Simulation summary

| formula | case | functional | remark | thermochemical onset at 0 K [eV] |
|---|---|---|---|---|
| gas-phase DEA channel Ir(OH)₂ + e⁻ → Ir(OH)⁻ + OH | - | PBE0-D3(BJ)//ωB97X-D3(BJ) | not checked against measurements; a ground state's spin is unsure | 2.70 |
| the gas-phase dissociative electron attachment e⁻ + ZrCl3(OSiH3) → ZrCl2(OSiH3) + Cl⁻ | - | B2GP-PLYP-D3(BJ)//ωB97X-D3(BJ) | not checked against measurements | 1.52 |
| gas-phase DEA channel CF₃COOH + e⁻ → CF₃⁻ + HOCO | parent molecule: trifluoroacetic acid | B2GP-PLYP-D3(BJ)//ωB97X-D3(BJ) | not checked against measurements | 2.09 |
| the gas-phase dissociative electron attachment e⁻ + AlH(OH2) → Al(OH2)⁻ (rearranged) + H | - | B2GP-PLYP-D3(BJ)//ωB97X-D3(BJ) | not checked against measurements; a structure keeps a stray imaginary mode | 0.25 |